DFT results

formula, symmetry, case, method, remark, result
amorphous phase of In-Ga-Zn-O with 4:1:1 cation stoichiometry, -, "O atom (bonded to 2 In and 2 Zn; 3.06 Å from the defect) at an O vacancy holding one H (charge +1; as H on metal; the missing O was bonded to 2 In, 1 Ga and 1 Zn; nearest metals In at 2.1 Å, Ga at 2.1 Å, In at 2.2 Å, Zn at 2.4 Å and Zn at 3.4 Å)", LAK on r²SCAN geometries, such values missed their lab check; a learned potential made the glass, ¹⁷O C_Q -1.19 MHz
reaction in water in which HOCl oxidizes the Si–H bond of Si(SiH3)3–H (a molecular model of silicon), -, "oxidation in a single elementary step, 1 molar etchant, 3 more waters included explicitly", ωB97M-V/SMD//B3LYP-D4, "this method missed its lab check; B3LYP-D4 and ωB97M-V disagree, so the saddle may be misplaced", "gas-phase electronic contribution to ΔG‡ at 25 °C 117.5 kJ/mol; solvation contribution to the Gibbs free energy of activation (implicit solvent, 25 °C) -16.1 kJ/mol; ΔZPE‡ at 25 °C -4.0 kJ/mol; thermal enthalpy correction to ΔG‡ (excluding ZPE) at 25 °C 3.1 kJ/mol; contribution of the entropy of activation to ΔG‡ at 25 °C (−TΔS‡) 46.4 kJ/mol"
aqueous-phase [Cu(C2H7O7P2)(H2O)4]+, -, "octahedral, doublet, ligand bound by 1 alcohol OH and 1 phosphoryl O, protonated at coordinated alcohol O and phosphoryl O ×3; ligand, in any protonation state: 1-hydroxyethane-1,1-diphosphonate", ωB97M-V/SMD//B3LYP-D4 with no outer waters, -, HOMO eigenvalue -10.172 eV; energy of the lowest unoccupied molecular orbital (which may be diffuse) -0.877 eV; solvation free energy (continuum model) -387.7 kJ/mol; dipole moment about the center of mass 20.01 D
ligand-exchange equilibrium [Sb(OH)6]⁻ + HF ⇌ [SbF(OH)5]⁻ + H2O in water, -, -, PBE0-D3(BJ)/SMD//B3LYP-D4 with 12 explicit outer waters, "not checked against measurements, and ωB97M-V/SMD's mean absolute error on binding constants is 1.8 log units", log K at 25 °C 3.4
am-SiO2 with a surface OH concentration of 4.1 per nm², -, "O atom (in a molecule with no bond to the surface; bonded to H and P) of intact adsorbed BuPO3H2, surface coverage 0.69 nm⁻²", HSE06 ΔSCF on r²SCAN+rVV10 geometries, "its lab check passed, but had no case like this; one small patch, and a learned potential made the glass; the surface is metastable, as it has a lower form", BE(O 1s) relative to E_vac of the surface prior to adsorption (single-line experimental calibration) 539.50 eV; O 1s binding energy shift relative to the substrate peak 1.33 eV
amorphous form of InGaZnO4, -, "O atom (bonded to 1 In and 2 Ga; 3.07 Å from the defect) at an O vacancy (charge +2; the missing O was bonded to 3 In and 1 Ga; nearest metals In at 2.1 Å, Ga at 2.3 Å, In at 2.5 Å, In at 3.0 Å and Ga at 3.3 Å)", DFT-r2SCAN, "not checked against measurements; a learned potential made the glass; includes a lasting rearrangement of the glass; without the cell's charged background, about 0.2 eV higher per unit of positive charge; with the core hole its sign may differ", "O 1s binding energy shift without final-state effects, relative to the O average in the defect-free film 0.15 eV; change in the atom's initial-state O 1s binding energy on introducing the defect 0.46 eV"
clean (100) surface of TiN, -, "reaction MoCl5 → MoCl4* + Cl* at a full inhibitor layer of ethanol (bound by EtOH → C2H5O* + ½ H2; 6.7 per nm²), slab cell with a surface area of 1.78 nm²", rev-vdW-DF2//r²SCAN+rVV10, "not checked against measurements; an unconfirmed saddle; the adsorbed precursor is ionized, so this holds only at about one per cell", activation barrier from the adsorbed state 1.18 eV
CO adsorbed on the Mo(110) surface precovered with 10.7 × 10^14 O atoms/cm², -, lateral cell area: 1.12 nm², RPBE//rev-vdW-DF2, the same calculation in rev-vdW-DF2 missed its lab check on clean surfaces; the layer has a lower arrangement that the search missed, adsorption energy (negative values indicate binding) -1.26 eV; adsorption energy difference from the bare surface (positive if weaker) 0.19 eV
formation of Al(CH3CH(CH2)CH3)Cl* and CH3CH(CH2)CH3* from Al(CH3CH(CH2)CH3)2Cl* on the Al3Ti(110) slab terminated by Al atoms, -, -, r²SCAN+rVV10//rev-vdW-DF2, the same calculation in rev-vdW-DF2 missed its lab check; the saddle has no imaginary mode on a rigid slab, "forward barrier Ea,fwd, referenced to the adsorbed reactant 0.14 eV; saddle-point energy with respect to the gaseous reactant -1.43 eV"
NaBa2O, Cmme, "r2SCAN structure, axes a < c < b", LAK + Boltzmann transport with a constant mean free path, "the same calculation in r2SCAN missed its lab check; without dispersion, so weakly bound layers or chains may lie too far apart", 1/(e·abs(mean RH)) at 295 K 5.38 ×10²² cm⁻³; carrier Hall mobility normalised to a mean free path of 1 nm at 295 K 0.294 cm2/V·s
alpha-Al2O3, R-3c, "Ag on Al's site, with the pure elements as reservoirs", DFT-HSE06, not checked against measurements, ΔHf (EF = E_VBM + Eg/2) 8.94 eV; preferred defect charge q with the electron chemical potential at mid-gap -2 e; energy of formation for net charge +2 with the electron chemical potential at the VBM 8.25 eV; energy of formation for net charge +1 with the electron chemical potential at the VBM 9.05 eV; energy of formation for net charge 0 with the electron chemical potential at the VBM 10.44 eV; energy of formation for net charge -1 with the electron chemical potential at the VBM 13.33 eV
"polar orthorhombic (space group No. 29, Pca2_1) ZrO2 containing Mo on 6.25% of cation sites and compensating cation-site vacancies on 3.12% of cation sites", -, "unstressed, one Zr29Mo2O64 SQS, uniform polarization inversion, polar → tetragonal → reversed polar", DFT-r2SCAN, not checked against measurements, switching barrier Eb 27.1 meV per formula unit; energy difference between the reversed and initial states at fixed dopant positions 5.5 meV per formula unit; half of the polarisation reversal 2P_s along the c-axis 48.8 μC cm⁻²
SiH2/C54-TiSi2(001) adsorption system with a bare substrate, -, "molecular adsorbate, areal density 0.64 nm⁻²", RPBE, "not checked against measurements; the thin slab distorts; the surface is metastable, as it has a lower form", E_ads (negative for stable adsorption) -3.02 eV
amorphous form of In2O3, -, "O atom (bonded to 3 In; 2.75 Å from the defect) at interstitial H (charge -1; as H on metal; nearest metals In at 1.7 Å, In at 2.0 Å, In at 3.0 Å, In at 3.1 Å and In at 3.1 Å)", DFT-r2SCAN, such values missed their lab check; a learned potential made the glass; usually not the lowest form at this charge; includes a lasting rearrangement of the glass, ¹⁷O C_Q 5.10 MHz; asymmetry parameter of the nuclear quadrupole interaction 0.19
NaCl-type MgO with 2 Be substituted for Mg per 16 formula units, -, "(111)-oriented film, +2% biaxial epitaxial strain, one SQS supercell, P1 symmetry, apc ≤ bpc ≤ cpc", PBEsol on r²SCAN+rVV10 geometries, not checked against measurements, "mean Born dynamical charge of oxygen in the a direction -1.97 e; avg. O Born effective charge (BEC, bb component) -1.97 e; average c-axis Born charge of oxygen -1.97 e"
tetragonal (P42/nmc) HfO2:Sr with Sr at a cation-site fraction of 3.12% and compensating V_O at an O-site fraction of 1.56%, -, "in-plane lattice fixed to the polar phase's (111) plane at +2% biaxial strain, most stable orientation of this phase, one Hf31SrO63 special quasirandom structure", DFT-PBEsol, "the same calculation in r2SCAN+rVV10 missed its lab check; the tetragonal cell is distorted, and is tetragonal only on average", ΔE vs. polar Pca21 film 15.9 meV per formula unit
free-standing 2H-WS2 monolayer with an adsorbed Br atom, -, -, DFT-HSE06, "such sites, shapes and spins missed their lab check", total spin magnetization for charge state +1 0.0 μ_B; shortest Br–S interatomic distance at charge +1 2.18 Å; Δz of Br above the outermost atomic plane (q = +1) 2.08 Å; Bader charge of the Br atom in charge state +1 0.05 e; total spin magnetization for charge state 0 1 μ_B; shortest Br–S interatomic distance at charge 0 2.68 Å
ordered Mg0.5Zn0.5Ag, No. 225, DFT-r2SCAN optimised crystal structure, PBEsol + Boltzmann transport with a constant relaxation time, the same calculation in r2SCAN missed its lab check on Hall coefficients for a constant mean free path, "ordinary RH at 295 K (low-field limit, negative if electron-like) 0.192 ×10⁻¹⁰ m³/C"
silicon (Si), -, "pair made of an interstitial C atom and a substitutional B atom, lowest-energy configuration for each charge state", DFT-HSE06, a charge isn't stable at this strain, "(+1/0) transition level above the valence band maximum under -2% biaxial (001) in-plane strain, for the lowest-energy orientation -0.220 eV; (+1/0) transition level above the valence band maximum under +2% biaxial (001) in-plane strain, for the lowest-energy orientation -0.207 eV"
gallium arsenide (GaAs), -, "As monovacancy, charge 0, spin 1/2, about Cs symmetry, nucleus: Ga with 4 As at 2.45 to 2.46 Å, 4.13 Å from the atom with the most spin", DFT-HSE06, this charge is never the stable one, atomic spin population (Voronoi partitioning) 0.023 electrons; PAW-sphere s spin population of the atom 0.007 electrons; integrated p spin density inside the atomic PAW sphere 0.011 electrons; integrated d spin density inside the atomic PAW sphere 0.003 electrons
Cd on free-standing divacancy graphene, -, at its most stable site, r²SCAN+rVV10, -, vertical distance from the sheet midplane 0.34 Å; QB(Cd) 0.94 e; Hirshfeld-partitioned spin magnetization on Cd 0.00 μ_B; total magnetic moment 0 μ_B; d_min(Cd–C) 2.02 Å
reaction CO* → C* + O* on Al/Ni-terminated NiAl(110) precovered with 4.3 CO per nm², -, lateral cell area: 0.94 nm², r²SCAN+rVV10//rev-vdW-DF2, not checked against measurements, "surface reaction energy ΔE, each adsorbate in its own cell -0.59 eV"
gas-phase dissociation CuH(dmap)⁻ → Cu(dmap) + H⁻, -, dmap: 1-dimethylamino-2-propoxo, ωB97M-V//ωB97X-D3(BJ), not checked against measurements, fragmentation energy at 0 K 3.28 eV
C, Fd-3m, "under a constant hydrostatic pressure of 4 GPa, in tension along [111], other stresses relaxed, stress and strain counted from the hydrostatic state", DFT-r2SCAN, -, dilatation at 1% applied strain in tension 0.9 %; dilatation at 2.5% applied strain in tension 2.3 %; dilatation at 5% applied strain in tension 4.6 %; dilatation at 7.5% applied strain in tension 6.9 %; dilatation at 10% applied strain in tension 9.2 %; dilatation at 12.5% applied strain in tension 11.4 %